Computed values

| compound | system | functional | remark | IR intensity per cell with the field normal to the surface [km/mol] |
|---|---|---|---|---|
| OH-terminated α-cristobalite SiO₂(101) with 4.9 single Si-OH groups per nm² | band of the antisymmetric deformation of CH3 bonded to N (mixed with the umbrella of CH3 bonded to N; 12 modes per cell) at the reacting site after the step La-O-H* + Hf(NMe2)4 → La-O-Hf(NMe2)3* + HNMe2 (earlier: LaCp3 binds at O-H and loses Cp as CpH, then H2O replaces the grafted group's Cp with OH, releasing CpH (twice)), cell area 1.6 nm² | rev-vdW-DF2 | not checked against measurements; other bonds also changed, which the equation doesn't show; the product may have lower forms | 19 |